DFT results

the study of adsorption in HSE06+D4 (starting from r²SCAN's structures) gives the (10-14) surface of ThHfN2 (space group R-3m) an energy change on oxygen adsorption using the HSE06 hybrid functional with Grimme's D4 dispersion of -2.14 eV. the study of adsorption in HSE06+D4 (starting from r²SCAN+rVV10's structures) gives the Y10S19 (001) surface (space group P4_2/n) an energy change on oxygen adsorption using the HSE06 hybrid functional with Grimme's D4 dispersion of 0.98 eV, an energy change on sulfur adsorption using the HSE06 hybrid functional with Grimme's D4 dispersion of 0.07 eV and an oxygen adsorption energy minus sulfur adsorption energy using HSE06 with the D4 dispersion correction of 0.905 eV. the study of adsorption in HSE06+D4 (starting from r²SCAN's structures) predicts that the ThCe2B6C3 (0001) surface (space group R-3m) has an energy change on oxygen adsorption using the HSE06 hybrid functional with Grimme's D4 dispersion of -3.20 eV. the study of adsorption in HSE06+D4 (starting from r²SCAN+rVV10's structures) gives the AlCdSbSe (11-20) surface (space group R3m) an energy change on oxygen adsorption using the HSE06 hybrid functional with Grimme's D4 dispersion of -0.15 eV, an energy change on sulfur adsorption using the HSE06 hybrid functional with Grimme's D4 dispersion of -0.48 eV and an oxygen adsorption energy minus sulfur adsorption energy using HSE06 with the D4 dispersion correction of 0.329 eV. the study of adsorption in HSE06+D4 (starting from r²SCAN's structures) predicts that the BeZn3Te4 (100) surface (space group P-43m) has an energy change on oxygen adsorption using the HSE06 hybrid functional with Grimme's D4 dispersion of 0.91 eV, an energy change on sulfur adsorption using the HSE06 hybrid functional with Grimme's D4 dispersion of 0.31 eV and an oxygen adsorption energy minus sulfur adsorption energy using HSE06 with the D4 dispersion correction of 0.593 eV. the study of adsorption in HSE06+D4 (starting from r²SCAN's structures) predicts that the orthorhombic WB (130) surface has an energy change on oxygen adsorption using the HSE06 hybrid functional with Grimme's D4 dispersion of -1.318 eV. the study of adsorption in HSE06+D4 (starting from r²SCAN's structures) predicts that the orthorhombic Cu2GeSe3 (010) surface has an energy change on oxygen adsorption using the HSE06 hybrid functional with Grimme's D4 dispersion of 2.40 eV. the study of adsorption in HSE06+D4 (starting from r²SCAN's structures) predicts that the Ta2MgN3 (11-20) surface (space group P6_3/mcm) has an energy change on oxygen adsorption using the HSE06 hybrid functional with Grimme's D4 dispersion of -2.90 eV. the study of adsorption in HSE06+D4 (starting from r²SCAN's structures) predicts that the Sn4La3 (010) surface (space group Cmcm) has an energy change on oxygen adsorption using the HSE06 hybrid functional with Grimme's D4 dispersion of -1.48 eV. the study of adsorption in HSE06+D4 (starting from r²SCAN's structures) gives the (10-14) surface of Zr2CN (space group R-3m) an energy change on oxygen adsorption using the HSE06 hybrid functional with Grimme's D4 dispersion of -0.07 eV. the study of adsorption in HSE06+D4 (starting from r²SCAN's structures) gives the Zr3Sc5N8 (01-12) surface (space group R-3m) an energy change on oxygen adsorption using the HSE06 hybrid functional with Grimme's D4 dispersion of -0.15 eV. the study of adsorption in HSE06+D4 (starting from r²SCAN's structures) predicts that the BeSiAsP (012) surface (space group I2_12_12_1) has an energy change on oxygen adsorption using the HSE06 hybrid functional with Grimme's D4 dispersion of -0.12 eV. the study of adsorption in HSE06+D4 (starting from r²SCAN+rVV10's structures) gives the HgAg2GeTeSe3 (001) surface (space group Cm) an energy change on oxygen adsorption using the HSE06 hybrid functional with Grimme's D4 dispersion of 1.69 eV. the study of adsorption in HSE06+D4 (starting from r²SCAN's structures) gives the Nb5TiC6 (131) surface (space group C2/m) an energy change on oxygen adsorption using the HSE06 hybrid functional with Grimme's D4 dispersion of 0.24 eV. the study of adsorption in HSE06+D4 (starting from r²SCAN's structures) predicts that the W4Nb5 (110) surface (space group I4/mmm) has an energy change on oxygen adsorption using the HSE06 hybrid functional with Grimme's D4 dispersion of -2.41 eV, an energy change on nitrogen adsorption using the HSE06 hybrid functional with Grimme's D4 dispersion of -2.51 eV and a nitrogen adsorption energy minus oxygen adsorption energy using HSE06 with the D4 dispersion correction of -0.10 eV. the study of adsorption in HSE06+D4 (starting from r²SCAN+rVV10's structures) gives the ordered Hg0.25Cd0.75Te (102) surface (space group I-42m) an energy change on oxygen adsorption using the HSE06 hybrid functional with Grimme's D4 dispersion of 2.24 eV, an energy change on sulfur adsorption using the HSE06 hybrid functional with Grimme's D4 dispersion of 0.64 eV and an oxygen adsorption energy minus sulfur adsorption energy using HSE06 with the D4 dispersion correction of 1.594 eV. the study of adsorption in HSE06+D4 (starting from r²SCAN+rVV10's structures) gives the Pd2TlSe3 (0001) surface (space group P-3m1) an energy change on oxygen adsorption using the HSE06 hybrid functional with Grimme's D4 dispersion of 2.34 eV, an energy change on sulfur adsorption using the HSE06 hybrid functional with Grimme's D4 dispersion of 0.72 eV and an oxygen adsorption energy minus sulfur adsorption energy using HSE06 with the D4 dispersion correction of 1.611 eV. the study of adsorption in HSE06+D4 (starting from r²SCAN+rVV10's structures) predicts that the CuPt-ordered Ga0.5Al0.5As (11-20) surface (space group R3m) has an energy change on oxygen adsorption using the HSE06 hybrid functional with Grimme's D4 dispersion of 0.41 eV, an energy change on sulfur adsorption using the HSE06 hybrid functional with Grimme's D4 dispersion of -0.38 eV and an oxygen adsorption energy minus sulfur adsorption energy using HSE06 with the D4 dispersion correction of 0.784 eV. the study of adsorption in HSE06+D4 (starting from r²SCAN's structures) gives the chalcopyrite InLiTe2 (110) surface (space group I-42d) an energy change on oxygen adsorption using the HSE06 hybrid functional with Grimme's D4 dispersion of 1.45 eV. the study of adsorption in HSE06+D4 (starting from r²SCAN's structures) gives the (001) surface of BaIrGe3 (space group I4mm) (remark: on one of two sides that nearly tie) an energy change on oxygen adsorption using the HSE06 hybrid functional with Grimme's D4 dispersion of 0.01 eV and a carbon adsorption energy minus oxygen adsorption energy using HSE06 with the D4 dispersion correction of 2.969 eV. the study of adsorption in HSE06+D4 (starting from r²SCAN's structures) predicts that the (10-12) surface of SrAgP (space group P63/mmc) has an energy change on oxygen adsorption using the HSE06 hybrid functional with Grimme's D4 dispersion of -0.31 eV, an energy change on sulfur adsorption using the HSE06 hybrid functional with Grimme's D4 dispersion of -1.28 eV and an oxygen adsorption energy minus sulfur adsorption energy using HSE06 with the D4 dispersion correction of 0.97 eV. the study of adsorption in HSE06+D4 (starting from r²SCAN's structures) gives the (100) surface of rock-salt TiC (space group Fm-3m) an energy change on oxygen adsorption using the HSE06 hybrid functional with Grimme's D4 dispersion of 0.152 eV. the study of adsorption in HSE06+D4 (starting from r²SCAN's structures) predicts that the (100) surface of orthorhombic ZnGeN2 (space group Pna21) has an energy change on oxygen adsorption using the HSE06 hybrid functional with Grimme's D4 dispersion of 2.19 eV, an energy change on sulfur adsorption using the HSE06 hybrid functional with Grimme's D4 dispersion of -0.41 eV and an oxygen adsorption energy minus sulfur adsorption energy using HSE06 with the D4 dispersion correction of 2.597 eV. the study of adsorption in HSE06+D4 (starting from r²SCAN's structures) predicts that the ordered BeSn0.5Si0.5P2 (100) surface (space group I-4) has an energy change on oxygen adsorption using the HSE06 hybrid functional with Grimme's D4 dispersion of -1.29 eV, an energy change on sulfur adsorption using the HSE06 hybrid functional with Grimme's D4 dispersion of -1.89 eV and an oxygen adsorption energy minus sulfur adsorption energy using HSE06 with the D4 dispersion correction of 0.601 eV.